Calculated properties

We ran rev-vdW-DF2 on Ru(C$_{6}$H$_{6}$)(CHD)(ad) → Ru(C$_{6}$H$_{6}$)(ad) + CHD(ad) on ruthenium (10-11) (chd: 1,3-cyclohexadiene) (remark: this method puts whole depositions too far uphill; an adsorbate's ring lies on the surface, and has nearly left its metal) and found that its ΔE$_{r}$ (each adsorbed species calculated separately) is -3.07 eV. When HCOOH* decomposition to CHOH* + O* over Ir(211) in the presence of coadsorbed ethylcyclopentadienyl (EtCp) at 1.6 nm⁻² (slab area 1.82 × 10⁻¹⁴ cm² per cell) is calculated with optB88-vdW//rev-vdW-DF2 (remark: not checked against measurements), the ΔE$_{r}$ (each adsorbed species calculated separately) is -0.68 eV. We ran optB88-vdW//rev-vdW-DF2 on the reaction BH2F* → BHF* + H* on Rh(100) (remark: not checked against measurements) and found that its ΔE$_{r}$ (each adsorbed species calculated separately) is -1.29 eV.